{"compound": "an O vacancy near the interface of SiO2 on 4H-SiC(1-100)", "system": "1.3 Å into the amorphous SiO2 from interface 1, at a site bonded to 2 Si", "method": "HISS", "remark": "one site in one model; its rebonding leaves an atom further out short of a bond; not converged with the cell's size; the same calculation in HSE06 missed its lab check", "thermodynamic transition level ε(+2/0) relative to the 4H-SiC valence band maximum [eV]": 0.04}